formula  space group  system  theory  remark  result
Li10B14O25Cl2  F23, No. 196  p-type carriers  r²SCAN + SOC  The holes are so heavy that they may hop rather than move in bands, which the calculation assumes  thermoelectric power (TEP) at room temperature with doping of 1e+18 per cubic centimetre 824 uV/K; thermoelectric power (TEP) at room temperature with doping of 1e+19 per cubic centimetre 626 uV/K; thermoelectric power (TEP) at room temperature with doping of 1e+20 per cubic centimetre 427 uV/K; thermoelectric power (TEP) at room temperature with doping of 1e+21 per cubic centimetre 228 uV/K
SrGe2  Pnma, No. 62  -  r²SCAN  -  ⟨ħω_LO⟩ 17 meV
Ca3In2P4  Pnnm, No. 58  -  r²SCAN + SOC  -  600 K conductivity-to-relaxation-time ratio (undoped) 6.7e-05 ×10¹⁸ per Ω m s; 900 K conductivity-to-relaxation-time ratio (undoped) 0.0052 ×10¹⁸ per Ω m s
K3Sb2(NO3)2F7  C2/m, No. 12  p-type carriers  r²SCAN + SOC  The holes are so heavy that they may hop rather than move in bands, which the calculation assumes  thermoelectric power (TEP) at 600 K with doping of 1e+18 per cubic centimetre 787 uV/K; thermoelectric power (TEP) at 600 K with doping of 1e+19 per cubic centimetre 589 uV/K; thermoelectric power (TEP) at 600 K with doping of 1e+20 per cubic centimetre 391 uV/K; thermoelectric power (TEP) at 600 K with doping of 1e+21 per cubic centimetre 193 uV/K
Sr2ZnWO6  P21/c  -  HSE06  -  ε_inf 4.15; index of refraction 2.04; optical birefringence 0.008; normal-incidence reflectivity from ε_∞ 0.117; electronic polarisability 15.3 Å³ per formula unit
Ca3Se2S  P-3m1  -  r²SCAN+rVV10  -  calcium phonon band centre 183 1/cm; selenium phonon band centre 134 1/cm; sulfur phonon band centre 209 1/cm
TbCu(SO4)(OH)3  Pnma, No. 62  -  r²SCAN  without LO-TO splitting  highest optical phonon frequency at Γ 3736 1/cm
CaCu(SeO3)2  C2/c  -  r²SCAN and HSE06  -  highest longitudinal-optic (LO) polar mode frequency 877 1/cm